According to r²SCAN, the nickel osmium oxide NiOs₂O₆ (space group P3̄1c, trigonal) has a magnetic moment per atom of 0.2 μ_B/atom.
According to r2SCAN+U, the potassium barium molybdenum oxide KBaMo₂O₆ (space group I4̄m2, tetragonal) has a magnetic moment per atom of 0.0 μ_B/atom.
According to r2SCAN+rVV10, the strontium beryllium nitride SrBe₂N₂ (space group P3̄m1, trigonal) has a magnetic moment per atom of 0.0 μ_B/atom.
According to BEEF-vdW, the magnesium zinc nitride Mg₂ZnN₂ (space group I4/mmm, tetragonal) has a magnetic moment per atom of 0.0 μ_B/atom.
According to r2SCAN+U, the cesium cobalt titanium oxide Cs₄CoTiO₆ (space group Amm2, orthorhombic) has a magnetic moment per atom of 0.0 μ_B/atom.
According to r²SCAN, CuFeO3 (space group Imm2) has a magnetic moment per atom of 0.0 μ_B/atom.
According to r²SCAN, intermetallic Sc₅Pt₂In₄ (space group Pbam, orthorhombic) (remark: the magnetic order is undecided) has a magnetic moment per atom of 0.0 μ_B/atom.
According to r²SCAN, intermetallic Ba₄CaPtIn₂ (space group Fmmm, orthorhombic) has a magnetic moment per atom of 0.1 μ_B/atom.
According to r2SCAN+D4, BAsO₃ (space group R3c, rhombohedral) has a magnetic moment per atom of 0.0 μ_B/atom.
At the r²SCAN level, intermetallic MnCo₂Zn (space group Fm3̄m, cubic) shows a magnetic moment per atom of 0.0 μ_B/atom.
According to PBE, tetragonal BaO₂ (space group I4/mmm, tetragonal) has a magnetic moment per atom of 0.0 μ_B/atom.
According to r²SCAN, YNi2Al3 (space group Cmcm) has a magnetic moment per atom of 0.0 μ_B/atom.